When Gd4Na5Si4O16F (I-4) is calculated with r2SCAN, the elastic constant (C11) is 169 GPa, the elastic constant (C12) is 83.5 GPa, the elastic constant (C13) is 73.8 GPa, the elastic constant (C33) is 199 GPa, the elastic constant (C44) is 52.3 GPa and the elastic constant (C66) is 44.5 GPa.
When Os2Hg2O7 pyrochlore is calculated with r2SCAN, the elastic constant (C11) is 285 GPa, the elastic constant (C12) is 145 GPa and the elastic constant (C44) is 99.3 GPa.
When GaInAu2Y (P4/nmm) is calculated with r2SCAN, the elastic constant (C11) is 123 GPa, the elastic constant (C12) is 79.0 GPa, the elastic constant (C13) is 88.6 GPa, the elastic constant (C33) is 150 GPa, the elastic constant (C44) is 26.2 GPa and the elastic constant (C66) is 30.5 GPa.
When BaZn2As2O8 (P21/c) is calculated with r2SCAN, the elastic constant (C44) is 25.7 GPa, the elastic constant (C55) is 14.8 GPa, the elastic constant (C66) is 26.3 GPa, the elastic constant (C15) is -3.9 GPa, the elastic constant (C25) is -1.5 GPa and the elastic constant (C35) is 5.0 GPa.